Simulation summary

compound  system  method  remark  result
tin interstitial in amorphous Al2O3  mean over cells' lowest sites  r2SCAN+rVV10 on r2SCAN geometries  not checked against measurements; a learned potential made the glass  charge-state transition level (+2/+4) referenced to the VBM 0.71 eV; charge-state transition level (0/+2) referenced to the VBM 3.14 eV
cleavage of the Ti-N bond by aqueous Cl⁻ in the Ti(OH)3-NHTi(OH)3 cluster model of an oxidized Ti nitride surface  3 further explicit waters, etchant at 1 mol/L, a path on which the metal first binds the new group  PBE0-D3(BJ)/SMD//B3LYP-D4  this method missed its lab check; a lower path may exist; the metal has fewer neighbors than in many solids, so may react far more easily than its film; the metal may hold too few waters; ωB97M-V's barriers on metals are below measured ones; forms with a further bridge, which can be much lower, were left out  Δ‡G at 25 °C (greatest increase from the reactants or any preceding local minimum) 104.5 kJ mol⁻¹; log10 of the Eyring rate constant per bond (s⁻¹) at 25 °C and 1 M etchant -5.5
clean Ru(0001)  reaction [I]* + Hf(NMe2)4 → NMe2* + [I]Hf(NMe2)3 (Hf(NMe2)4 = tetrakis(dimethylamido)hafnium) at a full inhibitor layer of iodoethane (bound by EtI → C2H4* + I* + ½ H2; 2.5 per nm²), 1.57 nm² cell  rev-vdW-DF2//r2SCAN+rVV10  not checked against measurements  reaction energy from the separated reactants to the adsorbed products 0.53 eV; net reaction energy with reactants and products at infinite separation 1.53 eV
amorphous form of InGaZnO4  In atom (bonded to 6 O; to 5 O without the defect; 3.55 Å from the defect) at an O vacancy (charge +2; the missing O was bonded to 2 In and 1 Zn; nearest metals In at 2.2 Å, Ga at 2.4 Å, Zn at 2.7 Å, Ga at 3.0 Å and In at 3.0 Å)  DFT (r2SCAN)  such values missed their lab check, which had only other elements; a learned potential made the glass  ¹¹⁵In C_Q -156 MHz; asymmetry parameter η of the electric field gradient tensor 0.67